Simulation summary

## non-crystalline SiO2 with 4.1 surface OH groups per square nanometer, tricarbonyl(trimethylenemethane)ruthenium adsorbed on a full inhibitor layer of butyltrihydroxysilane (bound by Si(nBu)(OH)3 + H* → SiC4H11O2* + H2O; 2.8 per nm²), simulation cell cross-section 1.45 nm²
r2SCAN+rVV10 results
remark: not checked against measurements; one patch of a glass that a learned potential made; the slab has a lower form
energy change on adsorption of the intact molecule (negative if bound): -0.68 eV